{"formula": "orthorhombic GeLaNRu2", "sg": "Cmcm", "xc": "EV93", "average DOS within approximately ±0.2 eV of the Fermi level [states/eV per atom]": 0.480}
{"formula": "tetragonal CoPRh", "sg": "P4/nmm", "case": "(101) slab, 9.0-Å-thick slab", "xc": "HSE06", "calculated band gap E_g [eV]": 0.0}
{"formula": "tetragonal Co2Rh", "sg": "P4/nmm", "xc": "PBEsol", "magnetization M [μB/atom]": 1.1}
{"formula": "monoclinic Cu2In2Mg2Pb", "sg": "C2/m", "xc": "PBEsol", "average DOS within approximately ±0.4 eV of the Fermi level [states/eV per atom]": 0.366}
{"formula": "rhombohedral CrMn3Ta2", "sg": "R-3m", "case": "Zn on the Mn site, doped with 16.7% zinc", "xc": "PBEsol", "remark": "doubtful: two programs disagree under PBEsol", "cell spin magnetic moment [μ_B]": 0.000, "maximum local spin moment [μ_B]": 0.000}
{"formula": "CaInN", "case": "(100) film, about 11 Å thick (on the ordered crystal's own axes), with Tl for the outermost In", "xc": "r2SCAN", "average DOS within approximately ±0.2 eV of the Fermi level [states/eV per atom]": 0.202}
{"formula": "LaGaAl", "sg": "P63/mmc", "case": "Pb substituting for Ga, 1 in 8", "xc": "MS-PBEl", "average DOS within approximately ±0.4 eV of the Fermi level [states/eV per atom]": 0.541}
{"formula": "tetragonal MgRh2Zn2", "sg": "P4/mbm", "case": "(100) slab, 13.8-Å-thick slab", "xc": "LDA", "remark": "doubtful: it includes the strain energy of another functional's geometry", "specific surface energy [J/m²]": 1.9}
{"formula": "SrPuO4", "sg": "R-3m", "case": "neutral O vacancy (10-fold site), 24-atom cell", "xc": "HSE06", "cell spin magnetic moment [μ_B]": 10, "maximum local spin moment [μ_B]": 2.674}
{"formula": "tetragonal AgCu3", "sg": "P4/nmm", "case": "(100) slab, 4.1-Å-thick slab", "xc": "r2SCAN", "remark": "doubtful", "work function φ [eV]": 4.2}
{"formula": "cubic CoMnRhZn", "sg": "F-43m", "xc": "PET-OMat-S (machine-learned potential)", "heat of formation [eV/atom]": -0.1}
{"formula": "sphalerite (SZn)", "xc": "HSE06", "calculated largest spacing between adjacent energy levels near the Fermi level [eV]": 3.392, "calculated energy separation between the highest filled and lowest empty states [eV]": 3.392, "expt.": "band gap 3.6 eV (sphalerite)"}
{"formula": "tetragonal Fe3Mn3NiPt", "sg": "P4mm", "xc": "r2SCAN", "magnetization M [μB/atom]": 2.6}
{"formula": "Pt3Se4Te2", "case": "neutral missing Pt atom (next to 3 Se and 3 Te) in a sheet, 27-atom supercell, referenced to the pure elements", "xc": "HSE06", "remark": "doubtful: it includes the strain energy of another functional's geometry", "energy of formation [eV]": 3.4}
{"formula": "cubic FePtSc2", "sg": "Fm-3m", "case": "neutral Pt on the Fe site, 32-atom supercell, referenced to the pure elements", "xc": "PBEsol", "remark": "doubtful", "energy of formation [eV]": -2.1}
{"formula": "tetragonal SbScTe", "sg": "I4/mmm", "case": "neutral N in an interstitial position, 30-atom supercell, referenced to the pure elements", "xc": "LDA", "remark": "doubtful: it includes the strain energy of another functional's geometry", "energy of formation [eV]": 0.7}